* Mg4VN4 (P-43m), spins ferromagnetic: LDA density of states within about 0.4 eV of the Fermi level 0.340 states/eV per atom, spin polarisation near the Fermi level 76.55 %, largest spin moment on one atom 0.835 μB
* AuF2 (Pbca, No. 61): LDA (remark: doubtful) density of states within about 0.4 eV of the Fermi level 0.469 states/eV per atom, highest zone-centre vibration of the computed cell 492.2 cm⁻¹
* Ti6AlSiC4 (P-6m2, No. 187), +3% (0001) biaxial strain: PBE density of states within about 0.4 eV of the Fermi level 0.310 states/eV per atom
* Zr3Mo2AlN6 (P3m1, No. 156), +3% [0001] uniaxial strain, lateral dimensions fixed: PBEsol density of states within about 0.4 eV of the Fermi level 0.351 states/eV per atom, energy relative to the unstrained cell 18.95 meV/atom, uniaxial stress, positive in tension 18.46 GPa
* HfTi5N6 (P-6m2, No. 187): LDA (VWN) density of states within about 0.4 eV of the Fermi level 0.358 states/eV per atom
* RuVO4 (P21/c, No. 14), with the lattice vectors of RuNbO4: PBE density of states within about 0.4 eV of the Fermi level 0.841 states/eV per atom, spin polarisation near the Fermi level 9.55 %, largest spin moment on one atom 0.930 μB
* TiIr3O8 (P2/m, No. 10), +3% [001] uniaxial strain, lateral dimensions fixed: LDA density of states within about 0.4 eV of the Fermi level 0.412 states/eV per atom, energy relative to the unstrained cell 9.125 meV/atom, uniaxial stress, positive in tension 9.749 GPa
* La5Pb3 (P63/mcm), +2.4% biaxial strain in the (0001) plane: PBEsol density of states within about 0.4 eV of the Fermi level 1.157 states/eV per atom
* Au4Cu2Pd3Sb3 (P3m1, No. 156): LDA density of states within about 0.4 eV of the Fermi level 0.500 states/eV per atom
* HfTa5C6 (P-3m1, No. 164): WC density of states within about 0.4 eV of the Fermi level 0.294 states/eV per atom
* HfNb3O8 (Immm, No. 71), +2.4% (010) biaxial strain: r2SCAN density of states within about 0.4 eV of the Fermi level 0.430 states/eV per atom, energy relative to the unstrained cell 22.06 meV/atom, mean in-plane stress, positive in tension 12.00 GPa
* Ti3TaSi8 (C222, No. 21): SCAN density of states within about 0.4 eV of the Fermi level 0.260 states/eV per atom
* NbSiC2 (P3m1, No. 156), P3m1 ordering, 38% unlike pairs: WC density of states within about 0.4 eV of the Fermi level 0.399 states/eV per atom
* WTa3Se2Te6 (P3m1, No. 156): LAK (remark: doubtful) density of states within about 0.4 eV of the Fermi level 0.559 states/eV per atom
* HfW3C2 (P63/mmc, No. 194), +2% (0001) biaxial strain: PBEsol density of states within about 0.4 eV of the Fermi level 0.767 states/eV per atom, energy relative to the unstrained cell 13.28 meV/atom, mean in-plane stress, positive in tension 7.652 GPa
* Sn2S3Te (P3m1), -2.4% biaxial strain in the (0001) plane: rev-vdW-DF2 density of states within about 0.4 eV of the Fermi level 0.308 states/eV per atom
* CaCdPt5Zn5 (P3m1, No. 156): PBEsol density of states within about 0.4 eV of the Fermi level 0.418 states/eV per atom
* ZrNi6Si6 (P6/mmm, No. 191): LDA density of states within about 0.4 eV of the Fermi level 0.564 states/eV per atom
* Ruddlesden–Popper Sr4V3O10: LDA density of states within about 0.4 eV of the Fermi level 0.333 states/eV per atom, spin polarisation near the Fermi level 15.53 %, largest spin moment on one atom 0.271 μB
* HfTaC2 (Cm, No. 8): r2SCAN density of states within about 0.4 eV of the Fermi level 0.241 states/eV per atom
* Mn2OS (R-3m), spins ferromagnetic: LDA (VWN) density of states within about 0.4 eV of the Fermi level 0.607 states/eV per atom, spin polarisation near the Fermi level -12.64 %, largest spin moment on one atom 3.518 μB
* CaMg (R-3m, No. 166), C2/m ordering: PBE+D3(BJ) density of states within about 0.4 eV of the Fermi level 0.901 states/eV per atom, energy relative to the R-3m order 0.352 meV/atom
* Cd7SSe3Te3 (Cm, No. 8): r2SCAN density of states within about 0.4 eV of the Fermi level 0.260 states/eV per atom
* Nb2Se5 (Pbam, No. 55), external pressure of 2 GPa: PBEsol density of states within about 0.4 eV of the Fermi level 0.270 states/eV per atom, enthalpy relative to the I4/mmm structure -328.0 meV/atom
* HfTiN2 (P4/mmm, No. 123), under +3% shear between [110] and [001]: PBEsol density of states within about 0.4 eV of the Fermi level 0.373 states/eV per atom
* Cd2Os2O7 (Fd-3m, No. 227), uniaxial strain ∥ [111]: -2%: r2SCAN density of states within about 0.4 eV of the Fermi level 0.544 states/eV per atom, energy relative to the unstrained cell 3.999 meV/atom, uniaxial stress, positive in tension -5.102 GPa
* IrNi3Si8 (P4/mmm, No. 123): LDA density of states within about 0.4 eV of the Fermi level 0.203 states/eV per atom
* ReBiO4 (Cmcm, No. 63), uniaxial strain ∥ [001]: -2%: LDA density of states within about 0.4 eV of the Fermi level 0.229 states/eV per atom, energy relative to the unstrained cell 3.242 meV/atom, uniaxial stress, positive in tension -3.704 GPa
* C36 Laves phase NbCo2, external pressure of 10 GPa: LDA density of states within about 0.4 eV of the Fermi level 1.439 states/eV per atom
* TaW3S8 (Pmm2, No. 25), +2% biaxial (010) strain at constant perpendicular cell length: PBE+D3(BJ) density of states within about 0.4 eV of the Fermi level 0.212 states/eV per atom, energy relative to the unstrained cell 12.11 meV/atom, mean in-plane stress, positive in tension 5.396 GPa
* HfZr2NbO8 (R-3m, No. 166), external pressure of 5 GPa: PBE (remark: doubtful) density of states within about 0.4 eV of the Fermi level 0.315 states/eV per atom
* W2MoS6O3 (Cmmm, No. 65): r2SCAN density of states within about 0.4 eV of the Fermi level 0.263 states/eV per atom